Simulation summary

According to DFT (r2SCAN), the (10-10) surface of ScAgSn intermetallic (No. 186) (15.8 Å thick film) has a work function of 4.56 eV.
According to r²SCAN+SOC, a chlorine atom occupying a selenium lattice site (next to 4 Zn) in ordered Cd0.25Zn0.75Se0.5Te0.5 (No. 25) (site fraction 1/8) (remark: doubtful: it includes the strain energy of another functional's geometry) has an energy of substitution of 1.24 eV.
At the DFT (r2SCAN) level, a neutral magnesium-site vacancy in Mg2MnAu9 intermetallic (No. 123) (24-atom supercell) shows a density of states N(E) averaged over approximately EF ± 0.4 eV of 0.323 states/eV per atom, a spin polarization near EF of -9.97 %, a net spin magnetization integrated over the cell of 9.502 Bohr magnetons and a maximum spin magnetic moment on a single atom of 4.537 Bohr magnetons.
At the DD-r²SCANH level, a rhenium atom occupying a magnesium lattice site in wurtzite magnesium telluride (No. 186) (site fraction 1/24) shows a theoretical largest eigenvalue gap in the neighborhood of the Fermi level of 3.183 eV, a theoretical highest occupied to lowest unoccupied eigenvalue gap of 3.183 eV, a net spin magnetization integrated over the cell of 5 Bohr magnetons and a maximum spin magnetic moment on a single atom of 4.068 Bohr magnetons. In experiments on undoped MgTe (β, wurtzite, P63mc), the band gap is 3.49 eV (direct).